DFT results

tetragonal NiCoMo2 [I4/mmm] / SevenNet-0 (machine-learned potential) / elastic constant C44: 92.10 GPa / Poisson's ratio (Hill average): 0.439
Cd2OSe [I-42d] / r2SCAN / elastic constant C44: 28.68 GPa / Poisson's ratio (Hill average): 0.402 / longitudinal speed of sound in a polycrystal: 3.970 km/s / transverse speed of sound in a polycrystal: 1.606 km/s / elastic Debye temperature: 193.9 K
hexagonal AlGaTi4N2 [P-6m2] / PET-OMAD-S (machine-learned potential) / elastic constant C44: 111.3 GPa / Poisson's ratio (Hill average): 0.219 / longitudinal speed of sound in a polycrystal: 7.397 km/s / transverse speed of sound in a polycrystal: 4.435 km/s / elastic Debye temperature: 625.2 K
LaPd5Ag2 [I4/mmm] / MACE-MPA-0 (machine-learned potential) / elastic constant C44: 45.47 GPa / Poisson's ratio (Hill average): 0.351 / longitudinal speed of sound in a polycrystal: 3.775 km/s / transverse speed of sound in a polycrystal: 1.807 km/s / elastic Debye temperature: 231.0 K
YSc2ZrSb2 [I4mm] / MACE-MPA-0 (machine-learned potential) / elastic constant C44: 34.82 GPa / Poisson's ratio (Hill average): 0.279 / longitudinal speed of sound in a polycrystal: 4.610 km/s / transverse speed of sound in a polycrystal: 2.552 km/s / elastic Debye temperature: 292.7 K
CsCrTe2 [R-3m] / SevenNet-0 (machine-learned potential) / elastic constant C44: 9.23 GPa / Poisson's ratio (Hill average): 0.317 / longitudinal speed of sound in a polycrystal: 2.730 km/s / transverse speed of sound in a polycrystal: 1.413 km/s / elastic Debye temperature: 145.6 K
Hf3Ru2Ni [P4/mmm] / MACE-MPA-0 (machine-learned potential) / elastic constant C44: 53.20 GPa / Poisson's ratio (Hill average): 0.336 / longitudinal speed of sound in a polycrystal: 4.324 km/s / transverse speed of sound in a polycrystal: 2.147 km/s / elastic Debye temperature: 280.4 K
rhombohedral Ni3PtCo4 [R3m] / MACE-MPA-0 (machine-learned potential) / elastic constant C44: 77.81 GPa / Poisson's ratio (Hill average): 0.296 / longitudinal speed of sound in a polycrystal: 5.556 km/s / transverse speed of sound in a polycrystal: 2.992 km/s / elastic Debye temperature: 436.4 K
tetragonal In2AuSc3 [P4/mmm] / PET-MAD-S 1.6 (machine-learned potential) / elastic constant C44: 46.25 GPa / Poisson's ratio (Hill average): 0.300 / longitudinal speed of sound in a polycrystal: 3.888 km/s / transverse speed of sound in a polycrystal: 2.079 km/s / elastic Debye temperature: 248.9 K
rhombohedral Bi2CaO4 [R-3m] / rev-vdW-DF2 / elastic constant C44: -1.39 GPa
tetragonal Al2Ga2InP5 [I-4m2] / MACE-MPA-0 (machine-learned potential) / elastic constant C44: 52.32 GPa / Poisson's ratio (Hill average): 0.293 / Vickers hardness (empirical estimate): 6.110 GPa
trigonal Ti4CP2N [P-3m1] / PET-OMAD-S (machine-learned potential) / elastic constant C44: 186.5 GPa / Poisson's ratio (Hill average): 0.230 / longitudinal speed of sound in a polycrystal: 8.671 km/s / transverse speed of sound in a polycrystal: 5.136 km/s / elastic Debye temperature: 739.7 K
rhombohedral Co3Fe4 [R-3m] / MACE-MPA-0 (machine-learned potential) / elastic constant C44: 87.69 GPa / Poisson's ratio (Hill average): 0.293 / longitudinal speed of sound in a polycrystal: 6.480 km/s / transverse speed of sound in a polycrystal: 3.508 km/s / elastic Debye temperature: 513.8 K
In4Bi3SbS8 [R-3m] / MACE-MPA-0 (machine-learned potential) / elastic constant C44: 8.13 GPa / highest zone-centre vibration of the computed cell: 314.9 cm⁻¹ / Poisson's ratio (Hill average): 0.371 / longitudinal speed of sound in a polycrystal: 4.005 km/s / transverse speed of sound in a polycrystal: 1.812 km/s / elastic Debye temperature: 205.6 K
trigonal AlFeCu2O4 [P-3m1] / PBEsol (remark: doubtful) / elastic constant C44: 40.55 GPa / Poisson's ratio (Hill average): 0.354 / longitudinal speed of sound in a polycrystal: 6.843 km/s / transverse speed of sound in a polycrystal: 3.249 km/s / elastic Debye temperature: 509.2 K
rhombohedral Sr3SiN3 [R-3] / MACE-MPA-0 (machine-learned potential) / elastic constant C44: 37.63 GPa / highest zone-centre vibration of the computed cell: 663.8 cm⁻¹ / Poisson's ratio (Hill average): 0.223 / longitudinal speed of sound in a polycrystal: 5.081 km/s / transverse speed of sound in a polycrystal: 3.033 km/s / elastic Debye temperature: 379.1 K
tetragonal ZnLiKTe2 [I-4m2] / PET-OMat-S (machine-learned potential) / elastic constant C44: 3.85 GPa / Poisson's ratio (Hill average): 0.320 / longitudinal speed of sound in a polycrystal: 2.726 km/s / transverse speed of sound in a polycrystal: 1.402 km/s / elastic Debye temperature: 151.4 K
rhombohedral Ag3Rb2CsAs2 [R-3m] / HSE06 / elastic constant C44: 11.69 GPa / energy of mixing from Cs3Ag3As2 and Rb3Ag3As2 in the R-3m structure: -12.49 meV/atom / Poisson's ratio (Hill average): 0.304 / longitudinal speed of sound in a polycrystal: 2.582 km/s / transverse speed of sound in a polycrystal: 1.370 km/s / elastic Debye temperature: 143.8 K
tetragonal In2AgPSe2 [I-4m2] / MACE-MPA-0 (machine-learned potential) / elastic constant C44: 18.19 GPa / Poisson's ratio (Hill average): 0.360 / longitudinal speed of sound in a polycrystal: 3.559 km/s / transverse speed of sound in a polycrystal: 1.665 km/s / elastic Debye temperature: 183.3 K
tetragonal CuIr3Hf4 [I4/mmm] / MACE-MPA-0 (machine-learned potential) / elastic constant C44: 62.08 GPa / Poisson's ratio (Hill average): 0.382
tetragonal PdCo2Fe2 [I4/mmm] / PET-OMat-S (machine-learned potential) / elastic constant C44: 110.1 GPa / Poisson's ratio (Hill average): 0.333 / longitudinal speed of sound in a polycrystal: 5.269 km/s / transverse speed of sound in a polycrystal: 2.639 km/s / elastic Debye temperature: 382.7 K
tetragonal CsIF [I4/mmm] / SevenNet-l3i5+D3(BJ) (machine-learned potential) / elastic constant C44: 3.59 GPa / Poisson's ratio (Hill average): 0.344 / longitudinal speed of sound in a polycrystal: 2.329 km/s / transverse speed of sound in a polycrystal: 1.137 km/s / elastic Debye temperature: 117.0 K
tetragonal InAu8 [I4/mmm] / PET-MAD-S 1.6 (machine-learned potential) / elastic constant C44: 19.91 GPa / highest zone-centre vibration of the computed cell: 119.2 cm⁻¹ / Poisson's ratio (Hill average): 0.424 / longitudinal speed of sound in a polycrystal: 2.796 km/s / transverse speed of sound in a polycrystal: 1.013 km/s / elastic Debye temperature: 130.2 K
hexagonal Bi3Au2 [P6_3/mmc] / PBEsol / elastic constant C44: 8.53 GPa / Poisson's ratio (Hill average): 0.452 / longitudinal speed of sound in a polycrystal: 2.684 km/s / transverse speed of sound in a polycrystal: 0.797 km/s / elastic Debye temperature: 90.42 K
tetragonal Al2Zn4Ca [I4/mmm] / MACE-MPA-0 (machine-learned potential) / elastic constant C44: 17.66 GPa / Poisson's ratio (Hill average): 0.359 / longitudinal speed of sound in a polycrystal: 3.971 km/s / transverse speed of sound in a polycrystal: 1.862 km/s / elastic Debye temperature: 240.3 K
rhombohedral NbCrCN [R3m] / PET-OMat-S (machine-learned potential) / elastic constant C44: 29.52 GPa / Poisson's ratio (Hill average): 0.373 / longitudinal speed of sound in a polycrystal: 7.078 km/s / transverse speed of sound in a polycrystal: 3.188 km/s / elastic Debye temperature: 494.5 K
tetragonal CdAg2SiTe4 [I-42m] / MACE-MPA-0+D3(BJ) (machine-learned potential) / elastic constant C44: 14.83 GPa / Poisson's ratio (Hill average): 0.388 / longitudinal speed of sound in a polycrystal: 3.162 km/s / transverse speed of sound in a polycrystal: 1.351 km/s / elastic Debye temperature: 144.6 K
CaPd2Au4 [I4/mmm] / PET-MAD-S 1.6 (machine-learned potential) / elastic constant C44: 22.00 GPa / Poisson's ratio (Hill average): 0.377 / longitudinal speed of sound in a polycrystal: 3.374 km/s / transverse speed of sound in a polycrystal: 1.501 km/s / elastic Debye temperature: 189.8 K
tetragonal AuTa8 [I4/mmm] / EAM (force field) / elastic constant C44: 75.63 GPa / Poisson's ratio (Hill average): 0.345 / longitudinal speed of sound in a polycrystal: 3.936 km/s / transverse speed of sound in a polycrystal: 1.912 km/s / elastic Debye temperature: 243.2 K
tetragonal Cs2TeCl4Br2 [I4/mmm] / PET-OMAD-S (machine-learned potential) / elastic constant C44: 6.70 GPa / Poisson's ratio (Hill average): 0.258 / longitudinal speed of sound in a polycrystal: 2.139 km/s / transverse speed of sound in a polycrystal: 1.221 km/s / elastic Debye temperature: 125.9 K
tetragonal PdCs2H4 [I4/mmm] / AM05 / elastic constant C44: 4.61 GPa / Poisson's ratio (Hill average): 0.307 / longitudinal speed of sound in a polycrystal: 2.197 km/s / transverse speed of sound in a polycrystal: 1.160 km/s / elastic Debye temperature: 132.1 K
trigonal GaIn2PSb2 [P3m1] / PBEsol / elastic constant C44: 23.19 GPa / Poisson's ratio (Hill average): 0.288 / Vickers hardness (empirical estimate): 3.819 GPa / longitudinal speed of sound in a polycrystal: 3.970 km/s / transverse speed of sound in a polycrystal: 2.165 km/s / elastic Debye temperature: 232.8 K